First-principles data

orthorhombic Bi<sub>3</sub>GaBa in Pmn2<sub>1</sub>; r2SCAN+rVV10; worst-axis ρ<sub>0λ</sub>: 35.0 ×10⁻¹⁶ Ω m²
monoclinic Mo<sub>3</sub>AlSr<sub>6</sub>O<sub>14</sub> in C2; r2SCAN+U; elastic constant C<sub>11</sub>: 239 GPa; elastic constant C<sub>12</sub>: 104 GPa; elastic constant C<sub>13</sub>: 88.9 GPa; elastic constant C<sub>22</sub>: 254 GPa; elastic constant C<sub>23</sub>: 102 GPa; elastic constant C<sub>33</sub>: 242 GPa
monoclinic PuScCl<sub>6</sub> in C2/m; r2SCAN+rVV10; valence-band effective DOS at 300 K: 2.2e+21 per cm³; energy separation to the next valence band of the same spin: 0.13 eV; absolute energy difference between the majority- and minority-spin VBMs: 2.14 eV
tetragonal VMg<sub>30</sub>BiO<sub>32</sub> in P4/mmm; r2SCAN+U; bismuth 6s occupation number per atom: 1.8; centre of gravity of the occupied Bi 6s states with respect to the top of the valence band: -11.47 eV; bismuth 6p occupation number per atom: 2.0; centre of gravity of the occupied Bi 6p states with respect to the top of the valence band: -6.35 eV; vanadium 3d occupation number per atom: 3.6; centre of gravity of the occupied V 3d states with respect to the top of the valence band: -3.14 eV